gas-phase dissociation Ti(iPr)Cl3⁺ → TiCl3 + iPr⁺; ωB97M-V//ωB97X-D3(BJ) (remark: not checked against measurements); dissociation energy D_0 0.25 eV
gas-phase reaction IrO₂I⁻ → IrO₂ + I⁻; ωB97M-V//ωB97X-D3(BJ) (remark: not checked against measurements); dissociation energy D_0 2.11 eV
unimolecular decomposition of the isolated CuCl(NH₃) cation to CuCl + NH₃⁺; ωB97M-V//ωB97X-D3(BJ) (remark: not checked against measurements; the double hybrid and the other functionals disagree); dissociation energy D_0 2.94 eV
gas-phase dissociation Ge(OAc)2⁺ → Ge(OAc) + OAc⁺ (rearranged); ωB97M-V//ωB97X-D3(BJ) (remark: not checked against measurements); dissociation energy D_0 3.17 eV
the gas-phase dissociation Y(MeCp)3⁻ → Y(MeCp)2⁻ + MeCp; ωB97M-V//ωB97X-D3(BJ) (remark: not checked against measurements; spin-contaminated; more diffuse functions might bind the anion more); dissociation energy D_0 4.01 eV
gas-phase dissociation MoCpH⁺ → MoCp + H⁺; ωB97M-V//ωB97X-D3(BJ) (remark: not checked against measurements); dissociation energy D_0 10.24 eV
AlBr₃⁺ formation via neutral loss of CO from AlBr₃(CO)⁺ in the gas phase; ωB97M-V//ωB97X-D3(BJ) (remark: not checked against measurements); dissociation energy D_0 0.88 eV
gas-phase dissociation AlH2(hmds)⁻ → AlH(hmds)⁻ + H, hmds: bis(trimethylsilyl)amido; ωB97M-V//ωB97X-D3(BJ) (remark: not checked against measurements); dissociation energy D_0 2.46 eV
the gas-phase dissociation GeCl2I⁻ → GeCl2⁻ + I; ωB97M-V//ωB97X-D3(BJ) (remark: not checked against measurements); dissociation energy D_0 3.08 eV
gas-phase dissociation EtCOMe⁺ → CH3C(O)CH2⁺ (rearranged) + CH3, parent molecule: 2-butanone; ωB97M-V//ωB97X-D3(BJ) (remark: not checked against measurements); dissociation energy D_0 0.93 eV
gas-phase dissociation GeMeI⁺ → GeMe + I⁺; ωB97M-V//ωB97X-D3(BJ) (remark: not checked against measurements); dissociation energy D_0 4.66 eV
gas-phase dissociation AlHMeCl⁻ → AlHMe + Cl⁻; ωB97M-V//ωB97X-D3(BJ) (remark: not checked against measurements); dissociation energy D_0 2.04 eV
gas-phase dissociation EtPO3H2⁺ → CH3CHP(O)(OH)2 + H⁺, parent molecule: ethylphosphonic acid; ωB97M-V//ωB97X-D3(BJ) (remark: not checked against measurements); dissociation energy D_0 7.64 eV
Zr(NH₂)₃⁻(g) → Zr(NH₂)₂⁻(g) + NH₂(g); ωB97M-V//ωB97X-D3(BJ) (remark: not checked against measurements); dissociation energy D_0 4.08 eV
gas-phase dissociation SbH2(iPr)⁻ → SbH2⁻ + iPr; ωB97M-V//ωB97X-D3(BJ) (remark: not checked against measurements; the ion is at best metastable); dissociation energy D_0 0.11 eV
the gas-phase dissociation Mo(OMe)4⁺ → Mo(OMe)3 + OCH3⁺ (rearranged); ωB97M-V//ωB97X-D3(BJ) (remark: not checked against measurements); dissociation energy D_0 4.10 eV